Calculated properties

Calculations on the neutral lithium vacancy in monoclinic W$_2$YLiO$_8$ (P2/c, #13) (48-atom cell, chemical potentials of the pure elements) with DFT-HSE06 (remark: doubtful: it includes the strain energy of another functional's geometry) yield a formation energy of 6.26 eV.
With SOGGA, we obtain for the neutral germanium vacancy in trigonal In$_3$PdCa$_3$Ge$_2$ (P31m, #157) (27-atom cell, chemical potentials of the pure elements) (remark: doubtful: it includes the strain energy of another functional's geometry) a formation energy of 1.28 eV.
With DFT (LDA), we obtain for a neutral Se vacancy (next to 1 Cd and 3 Hg) in CdHgSSe (Cm) (32-atom cell, from the pure elements) (remark: doubtful: it includes the strain energy of another functional's geometry) a formation energy of 2.26 eV.
Calculations on a neutral Si vacancy in Cs2SiS3 (C2/m) (36-atom cell, from the pure elements) with r2SCAN+rVV10 yield a formation energy of 4.52 eV.
With r2SCAN+D3(BJ), we obtain for neutral calcium on the platinum site (4-fold site) in tetragonal Ga$_4$CuPt$_3$Ca$_2$ (P$\bar{4}$m2, #115) (30-atom cell, chemical potentials of the pure elements) a formation energy of 2.58 eV.
With vdW-DF2, we obtain for a neutral Cu vacancy (next to 6 Al and 6 Cu) in Pt2Cu3Al2 (R3m) (28-atom cell, from the pure elements) (remark: doubtful: it includes the strain energy of another functional's geometry) a formation energy of 0.27 eV.
With DFT-PBEsol, we obtain for neutral interstitial lithium in rhombohedral VY$_6$O$_{12}$ (R$\bar{3}$, #148) (38-atom cell, chemical potentials of the pure elements) a formation energy of -3.12 eV.
Calculations on neutral chlorine on the bromine site (site 1 of 2) in orthorhombic ReCl$_2$Br$_2$ (Immm, #71) (30-atom cell, chemical potentials of the pure elements) with MACE-MPA-0+D3(BJ) (machine-learned potential) yield a formation energy of -0.33 eV.